Simulation summary

r²SCAN on r²SCAN+rVV10 geometries predicts that a free-standing (001) slab of tetragonal (P42/nmc) HfO₂ with 6 cation layers (indexed on a 3.6 × 3.6 × 5.2 Å cell, with 1 × (3 O replaced by 2 N) on each face per 25 Å² cell) (remark: not checked against measurements; the film left that phase as it relaxed, and what it became depends on the search; the bare film is only metastable) has a substitution energy relative to the bare film per 3 O replaced with 2 N, with NH₃ as reactant and H₂O as product (negative if favourable) of 5.186 eV.